Computed values

With harmonic transition-state theory on optB88-vdW//rev-vdW-DF2, we obtain for the reaction Ir(EtCp)* → Ir(cyclo[C(CH2CH2)CHCHCHCH])* + H* on Ir(100) (remark: the same calculation in rev-vdW-DF2 missed its lab check on barriers) a log10 of the rate constant of the forward reaction in s⁻¹ at 200 °C of 5.7, a log10 of the rate constant of the forward reaction in s⁻¹ at 300 °C of 6.8 and a log10 of the rate constant of the forward reaction in s⁻¹ at 400 °C of 7.5.

Calculations on the reaction Ru(Me-amd)2(CO)2* → Ru(CH3NC(CH3)NCH2)(Me-amd)(CO)2* + H* on Ru(10-15) precovered with 11.8 H per nm² (1.69 nm² cell, Me-amd: N,N'-dimethylacetamidinate) with harmonic transition-state theory on optB88-vdW//rev-vdW-DF2 (remark: the same calculation in rev-vdW-DF2 missed its lab check on clean surfaces' barriers; an adsorbed state may be short-lived; may be too fast, as any rise to the separated fragments isn't counted) yield a log10 of the rate constant of the forward reaction in s⁻¹ at 200 °C of 5.1, a log10 of the rate constant of the forward reaction in s⁻¹ at 300 °C of 6.6 and a log10 of the rate constant of the forward reaction in s⁻¹ at 400 °C of 7.7.